DFT results

Calculations on CoAl(110)/B-terminated aluminium diboride-type ScB₂(112̄1) with r2SCAN+rVV10 yield an ideal work of separation of 4.22 J/m^2, a min(W_sep, 2γ_metal) of 4.22 J/m^2, a Young–Dupré contact angle of 55 degrees and an equilibrium interfacial distance d0 of 1.47 Å. With r2SCAN+rVV10, we obtain for P21/c SrNb2O6(010) on R-3c PrAlO3(10-14) an ideal work of separation of 1.87 J/m^2, a shortest interfacial contact distance of 1.83 Å and an interface dipole potential step ΔV of -0.78 eV.